Computed values

Q: What does r2SCAN give for TiNbZn4 (space group F-43m) (under biaxial strain of -4.5% in the (001) plane)?
A: The ρ is 8.011 g/cm3, the mean NN distance is 2.524 Å, the shortest Nb–neighbor distance in the first coordination shell is 2.826 Å, the longest Nb–neighbour distance in the first coordination sphere is 3.007 Å and the out-of-plane strain ε_⊥ for the (001) orientation is 3.546 %.

Q: What does r2SCAN give for Zr3MoRu2Si3 (space group Amm2) (-1.5% strain applied along the [001] axis)?
A: The cell length a is 3.525 Å, the b lattice parameter is 11.90 Å, the c is 6.863 Å, the ρ is 7.565 g/cm3, the mean NN distance is 2.577 Å and the shortest Si–neighbor distance in the first coordination shell is 2.442 Å.

Q: What does PBEsol give for Au3NbSeTe3 (space group R3m)?
A: The θ_D^el is 162.0 K.

Task: estimate the HSE06 result for Cs2Eu2PAs (space group P4mm).
Answer: maximum atom-resolved spin moment 6.721 Bohr magnetons

Task: estimate the HISS result for TaNbNi2Si2 (space group Pmn21) (at 16 GPa).
Answer: average volume per atom 12.4 A^3/atom

Q: What does r2SCAN give for TiTa2Mo (space group Fm-3m)?
A: The compression modulus is 194 GPa.

Q: What does HSE06 give for V2MnPd9 (space group P4/mmm) (lattice fixed to that of Nb2MnPd9)?
A: The density of states within about 0.4 eV of the Fermi energy is 0.580 states/eV per atom, the electron spin polarization in an energy window around E_F is 1.55 % and the maximum atom-resolved spin moment is 4.553 Bohr magnetons.

Task: estimate the r2SCAN+D3(BJ) result for RbCl2 (space group I4/mmm) (under biaxial strain of +3% in the (110) plane).
Answer: calculated minimum direct energy gap 2.804 eV

Q: What does HSE06 give for Ti4InSiC2 (space group P-6m2)?
A: The formation enthalpy is -0.87 eV atom⁻¹.

Q: What does PBEsol give for LaCoPtSi2 (space group P4/nmm) (spin-unpolarized)?
A: The cell length a is 4.147 Å, the c is 9.756 Å, the ρ is 8.890 g/cm3 and the mean NN distance is 2.539 Å.

Task: estimate the MACE-MPA-0 (machine-learned potential) result for SrAl2ZrO6 (space group R32).
Answer: formation enthalpy -3.13 eV atom⁻¹

Task: estimate the HISS+SOC result for Li4LuSc3Te8 (space group C2/m).
Answer: electron effective mass m* 0.39 m0

Task: estimate the PBEsol result for Ru5Pt2Si2Ge2 (space group P3m1) (at 5 GPa).
Answer: average volume per atom 14.3 A^3/atom

Q: What does PBEsol give for Li2AgTaSeS3 (space group Cc)?
A: The hole effective mass m_h* harmonically averaged over directions is 1.201 m0 and the E_rel (reference: Cm ordering, 100% unlike pairs) is 144.8 meV per atom.

Q: What does r2SCAN give for Ba2HfSe4 (space group I4/mmm)?
A: The hole effective mass m_h* harmonically averaged over directions is 0.766 m0.

Q: What does r2SCAN give for Fe2PtB2 (space group P4/mbm) (remark: doubtful; without LO-TO splitting)?
A: The highest-frequency Γ mode without LO–TO splitting is 688 cm⁻¹.